Computed values

amorphous In-Zn oxide (In:Zn = 2:1), O atom (bonded to 2 In and 2 Zn at 2.02 to 2.19 Å), defect-free, quenched sample 6 | DFT-r2SCAN (remark: such values missed their lab check; a learned potential made the glass) | C_Q(¹⁷O) -1.53 MHz | electric field gradient asymmetry parameter 0.88
carborundum (SiC) (F-43m, #216), fully relaxed (001)[110] shear deformation | RPBE (remark: not checked against measurements) | engineering shear strain γm corresponding to the stress maximum 26.7 %
nickel monogermanide (NiGe) (Pnma, #62), MnP-type phase, cell edges b < a < c, stretched along [100] with zero transverse and shear stresses | DFT-r2SCAN | [010] lateral strain at a longitudinal tensile strain of 15% -11.5 % | [010] lateral strain at a longitudinal tensile strain of 17.5% -13.0 % | [010] lateral strain at a longitudinal tensile strain of 20% -14.3 % | [010] lateral strain at a longitudinal tensile strain of 22.5% -15.7 % | [010] lateral strain at a longitudinal tensile strain of 24% -16.4 % | [010] lateral strain at a longitudinal tensile strain of 25% -16.7 %
strontium-substituted HfO2 in the ferroelectric o-phase (Pca21) with a cation doping level of 6.25%, a compensating vacancy concentration of 3.12% of O sites and sequential dopant filling of adjacent (001) cation layers, zero stress, Hf30Sr2O62 supercell, lowest-energy unconstrained polarization switching path found for 32 formula units | DFT-PBEsol (remark: not checked against measurements) | barrier height for polarization switching 46.2 meV per formula unit
the reaction MoO2Br2* → MoO2Br* + Br* on Si-terminated tetragonal MoSi2(112) precovered with 8.1 Cl per nm², 1.24 nm² cell | rev-vdW-DF2 (remark: this method missed its lab check on clean surfaces' barriers; the surface itself rearranges; an adsorbed state may be short-lived; the layer has a lower arrangement that the search missed; the barrier may be far too high, as the path may not begin at the reactant's lowest pose; the saddle has no imaginary mode on a rigid slab; the layer rearranges into a higher form than its reference, and a lower one may exist; may include a further rebuilding of the surface) | barrier height from the adsorbed reactant to the transition state 1.55 eV
α-Al2O3 (R-3c), C on O's site next to N on O's site, in its lowest form at each charge | DD-r²SCAN (remark: the spin is unsure; not checked against measurements) | Ω_rel for q = +1 with EF at the valence-band maximum 7.0 Å^3 | relaxation volume in charge state +1 with the Fermi level at the conduction band minimum 15.0 Å^3
B on Si's site with added H near the interface of pseudomorphic Si0.75Ge0.25 on Si(001), distance from interface 1 into the Si0.75Ge0.25: 7.6 Å | DFT-HSE06 (remark: one site in one model; the passivant doesn't stay bonded at the defect; this method missed its lab check) | isotropic 1H hyperfine parameter at the most spin-polarized atom in charge state -1 515.7 MHz
2H-WSe2 (P63/mmc) containing 2.0×10²¹ cm⁻³ substitutional Sb_Se defects (6.25% of Se sites), ordered uncharged dopants in a bulk layered crystal, r2SCAN+rVV10-optimized lattice of the undoped material, spin-orbit effects ignored | LAK on r²SCAN+rVV10 geometries (remark: not checked against measurements; the sampled k-points may miss some valleys) | Fermi level position below the valence band maximum of the undoped host at the same hole concentration with a jellium background 0.478 eV
Li-for-Ta substitution in amorphous Ir45Ta55, avg. over sites | PBEsol on r²SCAN geometries (remark: not checked against measurements; a learned potential made the glass; only 2 sites gave a value) | E_sub (vs. bulk Li and bulk Ta) 0.83 eV
α-quartz silicon(IV) oxide (P3_221, #154), C incorporated on the O sublattice next to P incorporated on the Si sublattice, spin magnetic moments of 1 and 2 μB in charge states +2 and +1, respectively, metastable in charge state +1 | DFT-r2SCAN (remark: one charge is never the lowest (negative U); it has rearranged away from the named sites; the pair isn't bound at some charges) | generalised configuration coordinate offset ΔQ between the +2 and +1 charge states 9.41 amu^½ Å | max. atomic displacement, +2/+1 0.69 Å
amorphous In-Ga-Zn oxide (In:Ga:Zn = 3:1:2), In atom (bonded to 6 O; 3.85 Å from the defect) at an O vacancy holding one H (charge -1; as H on metal; the missing O was bonded to 1 In and 3 Zn; nearest metals Zn at 1.7 Å, Zn at 1.9 Å, In at 2.0 Å, Zn at 2.1 Å and Zn at 3.3 Å) | LAK on r²SCAN geometries (remark: such values missed their lab check, which had only other elements; a learned potential made the glass; it may ionize in a larger cell; metals trap two of the electrons, and in HSE06 such forms are almost never as stable as charge +1) | ¹¹⁵In quadrupolar coupling constant C_Q 174 MHz
wurtzite aluminium nitride (P6_3mc, #186), Hf incorporated on the Al sublattice, defect charge of +1 | PBEsol (partly with r²SCAN force constants) + T-matrix (remark: not checked against measurements; the defect's scattering is probably a little low; a charged defect's resonance can depend on the cell's size) | lowest phonon scattering resonance frequency (sharp or broad) from phase-shift analysis 3.0 THz
otherwise H-terminated Si(110), band of the antisymmetric Ga-Cl stretch of Cl bonded to Ga (one mode per cell) at the reacting site after the step GaCl3(g) → GaCl2* + Cl* (at two bonded surface atoms (bare Si and bare Si)), simulation cell of 1.3 nm² | DFT-PBEsol (remark: not checked against measurements; the product may have lower forms; rough, from few k-points) | IR band intensity per simulation cell (sum over both field directions parallel to the surface) 110 km/mol
amorphous phase of In-Ga-Zn-O with 1:1:4 cation stoichiometry, O atom (neighbours Zn at 2.00 Å (which has 4 O), Zn at 2.00 Å (5 O), In at 2.08 Å (5 O), Ga at 2.15 Å (5 O)), defect-free quenched configuration #6, spectral broadening 1 eV, measured ZnO peak used as the energy calibration standard | r²SCAN with a full core hole (remark: not checked against measurements; a learned potential made the glass) | σ_peak (O K-edge absorption, 1st of 2 peaks) 0.99 Mb | O K-edge XANES peak height (absolute cross section, 2nd of 2 peaks) 0.60 Mb
zinc-blende gallium monophosphide (F-43m, #216), Re incorporated on the Ga sublattice, M_tot = 1 μ_B at q = +1, M_tot = 0 μ_B at q = 0 | DD-r²SCAN | generalised configuration coordinate offset ΔQ between the +1 and 0 charge states 0.98 amu^½ Å | max. atomic displacement, +1/0 0.04 Å
hexagonal lanthanum sesquioxide (P-3m1, #164), Al incorporated on the La sublattice next to a vacant O site, charge -1, spin 1/2, on the O site with 4 La at a mean 2.39 Å, about Cs symmetry, nucleus: La with 6 O at 2.38 to 2.84 Å, with the most spin, mean of 2 alike | r²SCAN on HSE06 geometries (remark: hardly checked against measurements for such a metal; the orbital term is left out, and may be large; the isotropic part lacks core polarization) | isotropic hyperfine constant a_iso of ¹³⁹La 90.8 MHz | axial component T of the ¹³⁹La A-tensor (A∥ = a_iso + 2T) 13.6 MHz
monoclinic HfO2 (P21/c), Cu on Hf's site, charge -2, 1 unpaired electron, Cu relaxed off the site | DFT-PBEsol | interatomic distance between Cu and the 7th nearest of the oxygen atoms neighboring it or its starting position 2.94 Å | radial force constant for the 7th shortest Cu–O contact (counting O atoms neighbouring Cu or its unrelaxed site) -0.6 eV/Å²
gaseous GaH3, name: gallium trihydride | binary-encounter-Bethe (BEB) theory on G0W0 levels//ωB97X-D3(BJ) (remark: not checked against measurements) | total electron-impact ionization cross section at 12 eV 0.135 Å² | total electron-impact ionization cross section at 15 eV 0.829 Å² | total electron-impact ionization cross section at 20 eV 1.97 Å² | total electron-impact ionization cross section at 30 eV 3.38 Å² | total electron-impact ionization cross section at 50 eV 4.41 Å² | total electron-impact ionization cross section at 70 eV 4.57 Å²
oxygen interstitial close to the amorphous La2O3/amorphous SiO2 interface, distance to interface 1 = 3.2 Å, in a-La2O3, local coordination 4 La + 1 O at q = +2, 4 La at q = -2 | HISS (remark: one site in one model; includes a wider rearrangement of the stack; the defect moves or rebonds away from this site; not converged with the cell's size; its depth differs with its charge; the same calculation in HSE06 missed its lab check) | Fermi level above the amorphous La2O3 VBM at which charge states +2 and -2 have equal formation energy 1.99 eV
amorphous oxide of In and Ga in the atomic ratio 1:5, O atom (bonded to 2 In and 1 Ga; 2.61 Å from the defect) at an O vacancy holding one H (charge -1; as H on metal; the missing O was bonded to 1 In and 2 Ga; nearest metals Ga at 1.6 Å, In at 1.7 Å, Ga at 2.2 Å, Ga at 3.3 Å and In at 3.4 Å) | DFT-r2SCAN (remark: such values missed their lab check; a learned potential made the glass; metals trap two of the electrons, and in HSE06 such forms are almost never as stable as charge +1; includes a lasting rearrangement of the glass) | C_Q(¹⁷O) 4.64 MHz | electric field gradient asymmetry parameter 0.74
amorphous In2O3, O atom (bonded to 3 In; 3.17 Å from the defect) at interstitial H (charge -1; as a hydroxyl; nearest metals In at 2.6 Å, In at 2.7 Å, In at 2.7 Å, In at 2.9 Å and In at 2.9 Å) | LAK on r²SCAN geometries (remark: such values missed their lab check; a learned potential made the glass; metals trap two of the electrons, and in HSE06 such forms are almost never as stable as charge +1; includes a lasting rearrangement of the glass) | C_Q(¹⁷O) 3.87 MHz
amorphous Ga-Zn oxide (Ga:Zn = 1:1), Zn atom (bonded to 4 O; 3.89 Å from the defect) at an O vacancy holding one H (charge +1; as H on metal; the missing O was bonded to 1 Ga and 3 Zn; nearest metals Zn at 1.7 Å, Zn at 2.0 Å, Ga at 2.1 Å, Zn at 2.9 Å and Ga at 3.4 Å) | LAK on r²SCAN geometries (remark: such values missed their lab check; a learned potential made the glass) | QCC C_Q for Zn-67 24.2 MHz
•Ge≡Si3 dangling-bond center close to the SiO2/relaxed Si0.75Ge0.25(001) interface, 0.5 Å into the Si0.75Ge0.25 from interface 2, total charge 0, reaction: Ge-H → bare Ge + H in a nearby bond | RPBE (remark: one path at one site in one model; more than one step, with one saddle converged; the same calculation in HSE06 missed its lab check) | forward activation energy 2.00 eV
zinc-blende-type BeO alloyed with Zn at a cation fraction of 16.7%, stress-free, Be40Zn8O48 SQS supercell, one configuration | DFT (LDA) (remark: not checked against measurements) | total energy difference with respect to the wurtzite phase 5.1 meV per formula unit